r2SCAN with spin–orbit coupling gives electrons as charge carriers in scandium sulphate [R-3c, #167] (remark: The electrons are so heavy that they may hop rather than move in bands, which the calculation assumes) a 600 K Seebeck coefficient when doped to 1e+18 carriers per cubic centimeter of -837 μV/K, a 600 K Seebeck coefficient when doped to 1e+19 carriers per cubic centimeter of -639 μV/K, a 600 K Seebeck coefficient when doped to 1e+20 carriers per cubic centimeter of -441 μV/K and a 600 K Seebeck coefficient when doped to 1e+21 carriers per cubic centimeter of -247 μV/K.
HSE06 with spin–orbit coupling predicts that electrons in MgCdZn2O4 [I-42m] has a 600 K Seebeck coefficient when doped to 1e+18 carriers per cubic centimeter of -417 μV/K, a 600 K Seebeck coefficient when doped to 1e+19 carriers per cubic centimeter of -226 μV/K and a 600 K Seebeck coefficient when doped to 1e+20 carriers per cubic centimeter of -78 μV/K.
HSE06 with spin–orbit coupling gives holes in Ba2ZrGeO6 [Fm-3m] a 600 K Seebeck coefficient when doped to 1e+18 carriers per cubic centimeter of 812 μV/K, a 600 K Seebeck coefficient when doped to 1e+19 carriers per cubic centimeter of 614 μV/K, a 600 K Seebeck coefficient when doped to 1e+20 carriers per cubic centimeter of 416 μV/K and a 600 K Seebeck coefficient when doped to 1e+21 carriers per cubic centimeter of 220 μV/K.
HSE06 with spin–orbit coupling predicts that electrons as charge carriers in Ge₂SeS₃ [Cm, #8] has a 600 K Seebeck coefficient when doped to 1e+18 carriers per cubic centimeter of -515 μV/K, a 600 K Seebeck coefficient when doped to 1e+19 carriers per cubic centimeter of -319 μV/K, a 600 K Seebeck coefficient when doped to 1e+20 carriers per cubic centimeter of -143 μV/K and a 600 K Seebeck coefficient when doped to 1e+21 carriers per cubic centimeter of -66 μV/K.
HSE06 with spin–orbit coupling gives electrons as charge carriers in NH₄NaPO₃F·H₂O [Pc, #7] a 600 K Seebeck coefficient when doped to 1e+18 carriers per cubic centimeter of -499 μV/K, a 600 K Seebeck coefficient when doped to 1e+19 carriers per cubic centimeter of -304 μV/K and a 600 K Seebeck coefficient when doped to 1e+20 carriers per cubic centimeter of -128 μV/K.
HSE06 with spin–orbit coupling gives electrons in Al2Ge2O7 [P21/c] a 600 K Seebeck coefficient when doped to 1e+18 carriers per cubic centimeter of -463 μV/K, a 600 K Seebeck coefficient when doped to 1e+19 carriers per cubic centimeter of -269 μV/K and a 600 K Seebeck coefficient when doped to 1e+20 carriers per cubic centimeter of -103 μV/K.
r2SCAN with spin–orbit coupling predicts that electrons as charge carriers in KLaPdO₃ [C2/m, #12] (remark: The undoped crystal's own electrons and holes change the coefficient by 10 μV/K or more up to 10¹⁸ per cm³ at 600 K and up to 10¹⁹ at 900 K, and the second set's often at heavier doping and lower temperature too. Those values hang on the gap, and on giving electrons and holes the same relaxation time. r2SCAN usually makes a gap too narrow. HSE06 gives these bands a gap of 2.19 eV) has a 600 K Seebeck coefficient when doped to 1e+18 carriers per cubic centimeter of -588 μV/K, a 600 K Seebeck coefficient when doped to 1e+19 carriers per cubic centimeter of -449 μV/K, a 600 K Seebeck coefficient when doped to 1e+20 carriers per cubic centimeter of -255 μV/K and a 600 K Seebeck coefficient when doped to 1e+21 carriers per cubic centimeter of -89 μV/K.
HSE06 with spin–orbit coupling predicts that electrons as charge carriers in Li₅SbO₅ [C2/m, #12] has a 600 K Seebeck coefficient when doped to 1e+18 carriers per cubic centimeter of -507 μV/K, a 600 K Seebeck coefficient when doped to 1e+19 carriers per cubic centimeter of -311 μV/K and a 600 K Seebeck coefficient when doped to 1e+20 carriers per cubic centimeter of -134 μV/K.
r2SCAN with spin–orbit coupling predicts that p-type conduction in olivine dimagnesium silicate has a 600 K Seebeck coefficient when doped to 1e+18 carriers per cubic centimeter of 707 μV/K, a 600 K Seebeck coefficient when doped to 1e+19 carriers per cubic centimeter of 509 μV/K, a 600 K Seebeck coefficient when doped to 1e+20 carriers per cubic centimeter of 313 μV/K and a 600 K Seebeck coefficient when doped to 1e+21 carriers per cubic centimeter of 131 μV/K.
HSE06 with spin–orbit coupling predicts that electrons as charge carriers in TlHgCl₃ [Pnma, #62] has a 600 K Seebeck coefficient when doped to 1e+18 carriers per cubic centimeter of -626 μV/K, a 600 K Seebeck coefficient when doped to 1e+19 carriers per cubic centimeter of -428 μV/K, a 600 K Seebeck coefficient when doped to 1e+20 carriers per cubic centimeter of -232 μV/K and a 600 K Seebeck coefficient when doped to 1e+21 carriers per cubic centimeter of -55 μV/K.
r2SCAN with spin–orbit coupling gives electrons as charge carriers in Ba₃Ga₄O₉ [P-1, #2] a 600 K Seebeck coefficient when doped to 1e+18 carriers per cubic centimeter of -462 μV/K, a 600 K Seebeck coefficient when doped to 1e+19 carriers per cubic centimeter of -268 μV/K and a 600 K Seebeck coefficient when doped to 1e+20 carriers per cubic centimeter of -103 μV/K.
r2SCAN with spin–orbit coupling gives electrons as charge carriers in Ti(PO₄)F [C2/c, #15] a 600 K Seebeck coefficient when doped to 1e+18 carriers per cubic centimeter of -774 μV/K, a 600 K Seebeck coefficient when doped to 1e+19 carriers per cubic centimeter of -575 μV/K, a 600 K Seebeck coefficient when doped to 1e+20 carriers per cubic centimeter of -378 μV/K and a 600 K Seebeck coefficient when doped to 1e+21 carriers per cubic centimeter of -186 μV/K.
r2SCAN with spin–orbit coupling gives holes in LiYF4 [I41/a] (remark: The holes are so heavy that they may hop rather than move in bands, which the calculation assumes) a 600 K Seebeck coefficient when doped to 1e+18 carriers per cubic centimeter of 912 μV/K, a 600 K Seebeck coefficient when doped to 1e+19 carriers per cubic centimeter of 714 μV/K, a 600 K Seebeck coefficient when doped to 1e+20 carriers per cubic centimeter of 515 μV/K and a 600 K Seebeck coefficient when doped to 1e+21 carriers per cubic centimeter of 316 μV/K.
HSE06 with spin–orbit coupling gives electrons as charge carriers in phosphorus dioxide fluoride [P2₁2₁2₁, #19] a 600 K Seebeck coefficient when doped to 1e+18 carriers per cubic centimeter of -513 μV/K, a 600 K Seebeck coefficient when doped to 1e+19 carriers per cubic centimeter of -316 μV/K and a 600 K Seebeck coefficient when doped to 1e+20 carriers per cubic centimeter of -138 μV/K.
r2SCAN with spin–orbit coupling predicts that p-type conduction in rubidium platinocyanide [Imma, #74] has a 600 K Seebeck coefficient when doped to 1e+18 carriers per cubic centimeter of 685 μV/K, a 600 K Seebeck coefficient when doped to 1e+19 carriers per cubic centimeter of 486 μV/K, a 600 K Seebeck coefficient when doped to 1e+20 carriers per cubic centimeter of 286 μV/K and a 600 K Seebeck coefficient when doped to 1e+21 carriers per cubic centimeter of 69 μV/K.
HSE06 with spin–orbit coupling gives electrons as charge carriers in Ag₂TeF₆ [P4₂/mnm, #136] a 600 K Seebeck coefficient when doped to 1e+18 carriers per cubic centimeter of -751 μV/K, a 600 K Seebeck coefficient when doped to 1e+19 carriers per cubic centimeter of -552 μV/K, a 600 K Seebeck coefficient when doped to 1e+20 carriers per cubic centimeter of -354 μV/K and a 600 K Seebeck coefficient when doped to 1e+21 carriers per cubic centimeter of -157 μV/K.
r2SCAN with spin–orbit coupling gives electrons as charge carriers in La₃NS₃ [Pnma, #62] a 600 K Seebeck coefficient when doped to 1e+18 carriers per cubic centimeter of -528 μV/K, a 600 K Seebeck coefficient when doped to 1e+19 carriers per cubic centimeter of -332 μV/K, a 600 K Seebeck coefficient when doped to 1e+20 carriers per cubic centimeter of -151 μV/K and a 600 K Seebeck coefficient when doped to 1e+21 carriers per cubic centimeter of -29 μV/K.
r2SCAN with spin–orbit coupling predicts that electrons in Bi2Ge2O7 [C2/m] has a 600 K Seebeck coefficient when doped to 1e+18 carriers per cubic centimeter of -517 μV/K, a 600 K Seebeck coefficient when doped to 1e+19 carriers per cubic centimeter of -321 μV/K, a 600 K Seebeck coefficient when doped to 1e+20 carriers per cubic centimeter of -143 μV/K and a 600 K Seebeck coefficient when doped to 1e+21 carriers per cubic centimeter of -42 μV/K.
r2SCAN with spin–orbit coupling gives electrons as charge carriers in potassium nitrite [Cm, #8] (remark: The electrons are so heavy that they may hop rather than move in bands, which the calculation assumes) a 600 K Seebeck coefficient when doped to 1e+18 carriers per cubic centimeter of -849 μV/K, a 600 K Seebeck coefficient when doped to 1e+19 carriers per cubic centimeter of -651 μV/K, a 600 K Seebeck coefficient when doped to 1e+20 carriers per cubic centimeter of -452 μV/K and a 600 K Seebeck coefficient when doped to 1e+21 carriers per cubic centimeter of -252 μV/K.
HSE06 with spin–orbit coupling predicts that p-type conduction in double perovskite NaLaMgTeO₆ has a 600 K Seebeck coefficient when doped to 1e+18 carriers per cubic centimeter of 798 μV/K, a 600 K Seebeck coefficient when doped to 1e+19 carriers per cubic centimeter of 600 μV/K, a 600 K Seebeck coefficient when doped to 1e+20 carriers per cubic centimeter of 403 μV/K and a 600 K Seebeck coefficient when doped to 1e+21 carriers per cubic centimeter of 212 μV/K.
HSE06 with spin–orbit coupling gives p-type conduction in tungsten(IV) sulfide [P-6m2, #187] a 600 K Seebeck coefficient when doped to 1e+18 carriers per cubic centimeter of 524 μV/K, a 600 K Seebeck coefficient when doped to 1e+19 carriers per cubic centimeter of 327 μV/K, a 600 K Seebeck coefficient when doped to 1e+20 carriers per cubic centimeter of 148 μV/K and a 600 K Seebeck coefficient when doped to 1e+21 carriers per cubic centimeter of 67 μV/K.
HSE06 with spin–orbit coupling predicts that electrons as charge carriers in alpha-trimagnesium dibismuthide [P-3m1, #164] has a 600 K Seebeck coefficient when doped to 1e+18 carriers per cubic centimeter of -60 μV/K, a 600 K Seebeck coefficient when doped to 1e+19 carriers per cubic centimeter of -60 μV/K, a 600 K Seebeck coefficient when doped to 1e+20 carriers per cubic centimeter of -65 μV/K and a 600 K Seebeck coefficient when doped to 1e+21 carriers per cubic centimeter of -55 μV/K.
r2SCAN with spin–orbit coupling predicts that electrons as charge carriers in diiridium trisulfide [Pbcn, #60] (remark: The undoped crystal's own electrons and holes change the coefficient by 10 μV/K or more up to 10¹⁹ per cm³ at 900 K, and the second set's often at heavier doping and lower temperature too. Those values hang on the gap, and on giving electrons and holes the same relaxation time. r2SCAN usually makes a gap too narrow. HSE06 gives these bands a gap of 1.70 eV) has a 600 K Seebeck coefficient when doped to 1e+18 carriers per cubic centimeter of -762 μV/K, a 600 K Seebeck coefficient when doped to 1e+19 carriers per cubic centimeter of -564 μV/K, a 600 K Seebeck coefficient when doped to 1e+20 carriers per cubic centimeter of -366 μV/K and a 600 K Seebeck coefficient when doped to 1e+21 carriers per cubic centimeter of -177 μV/K.
r2SCAN with spin–orbit coupling gives electrons as charge carriers in Pt₃Sb [I4/mmm, #139] (remark: The undoped crystal's own electrons and holes change the coefficient by 10 μV/K or more up to 10²¹ per cm³ at 300 K, up to 10²¹ at 600 K and up to 10²¹ at 900 K, and the second set's often at heavier doping and lower temperature too. Those values hang on the overlap, and on giving electrons and holes the same relaxation time. HSE06 gives these bands no gap) a 600 K Seebeck coefficient when doped to 1e+18 carriers per cubic centimeter of -8 μV/K, a 600 K Seebeck coefficient when doped to 1e+19 carriers per cubic centimeter of -8 μV/K, a 600 K Seebeck coefficient when doped to 1e+20 carriers per cubic centimeter of -8 μV/K and a 600 K Seebeck coefficient when doped to 1e+21 carriers per cubic centimeter of -9 μV/K.
r2SCAN with spin–orbit coupling gives electrons as charge carriers in PtSnSe₄ [C2/m, #12] (remark: The undoped crystal's own electrons and holes change the coefficient by 10 μV/K or more up to 10¹⁸ per cm³ at 600 K and up to 10¹⁹ at 900 K, and the second set's often at heavier doping and lower temperature too. Those values hang on the gap, and on giving electrons and holes the same relaxation time. r2SCAN usually makes a gap too narrow. HSE06 gives these bands a gap of 0.99 eV) a 600 K Seebeck coefficient when doped to 1e+18 carriers per cubic centimeter of -692 μV/K, a 600 K Seebeck coefficient when doped to 1e+19 carriers per cubic centimeter of -508 μV/K, a 600 K Seebeck coefficient when doped to 1e+20 carriers per cubic centimeter of -314 μV/K and a 600 K Seebeck coefficient when doped to 1e+21 carriers per cubic centimeter of -142 μV/K.
HSE predicts that p-type conduction in Nd₂HgO₄ [C2/m, #12] has a 600 K Seebeck coefficient when doped to 1e+18 carriers per cubic centimeter of 788 μV/K, a 600 K Seebeck coefficient when doped to 1e+19 carriers per cubic centimeter of 589 μV/K, a 600 K Seebeck coefficient when doped to 1e+20 carriers per cubic centimeter of 391 μV/K and a 600 K Seebeck coefficient when doped to 1e+21 carriers per cubic centimeter of 194 μV/K.
HSE06 with spin–orbit coupling gives electrons as charge carriers in Ge₄TeSe₃ [R3m, #160] a 600 K Seebeck coefficient when doped to 1e+18 carriers per cubic centimeter of -79 μV/K, a 600 K Seebeck coefficient when doped to 1e+19 carriers per cubic centimeter of -228 μV/K and a 600 K Seebeck coefficient when doped to 1e+20 carriers per cubic centimeter of -126 μV/K.
r2SCAN with spin–orbit coupling predicts that p-type conduction in Mg₂HgZn₂Se₅ [I-4m2, #119] has a 600 K Seebeck coefficient when doped to 1e+18 carriers per cubic centimeter of 647 μV/K, a 600 K Seebeck coefficient when doped to 1e+19 carriers per cubic centimeter of 449 μV/K, a 600 K Seebeck coefficient when doped to 1e+20 carriers per cubic centimeter of 259 μV/K and a 600 K Seebeck coefficient when doped to 1e+21 carriers per cubic centimeter of 89 μV/K.
r2SCAN with spin–orbit coupling gives electrons in BaCuN [C2/c] (remark: The undoped crystal's own electrons and holes change the coefficient by 10 μV/K or more up to 10¹⁹ per cm³ at 300 K, up to 10²⁰ at 600 K and up to 10²⁰ at 900 K, and the second set's often at heavier doping and lower temperature too. Those values hang on the gap, and on giving electrons and holes the same relaxation time. r2SCAN can close a real gap. HSE06 gives these bands a gap of 0.55 eV) a 600 K Seebeck coefficient when doped to 1e+18 carriers per cubic centimeter of -64 μV/K, a 600 K Seebeck coefficient when doped to 1e+19 carriers per cubic centimeter of -69 μV/K and a 600 K Seebeck coefficient when doped to 1e+20 carriers per cubic centimeter of -82 μV/K.
r2SCAN with spin–orbit coupling predicts that p-type conduction in BaLaMgSbO₆ [F-43m, #216] has a 600 K Seebeck coefficient when doped to 1e+18 carriers per cubic centimeter of 806 μV/K, a 600 K Seebeck coefficient when doped to 1e+19 carriers per cubic centimeter of 608 μV/K, a 600 K Seebeck coefficient when doped to 1e+20 carriers per cubic centimeter of 410 μV/K and a 600 K Seebeck coefficient when doped to 1e+21 carriers per cubic centimeter of 214 μV/K.
HSE06 with spin–orbit coupling gives holes in Cs3AlGe2O7 [C2/c] (remark: The holes are so heavy that they may hop rather than move in bands, which the calculation assumes) a 600 K Seebeck coefficient when doped to 1e+18 carriers per cubic centimeter of 817 μV/K, a 600 K Seebeck coefficient when doped to 1e+19 carriers per cubic centimeter of 619 μV/K, a 600 K Seebeck coefficient when doped to 1e+20 carriers per cubic centimeter of 420 μV/K and a 600 K Seebeck coefficient when doped to 1e+21 carriers per cubic centimeter of 220 μV/K.
HSE06 with spin–orbit coupling gives p-type conduction in SrNb₂V₂O₁₁ [Cm, #8] a 600 K Seebeck coefficient when doped to 1e+18 carriers per cubic centimeter of 753 μV/K, a 600 K Seebeck coefficient when doped to 1e+19 carriers per cubic centimeter of 555 μV/K, a 600 K Seebeck coefficient when doped to 1e+20 carriers per cubic centimeter of 358 μV/K and a 600 K Seebeck coefficient when doped to 1e+21 carriers per cubic centimeter of 178 μV/K.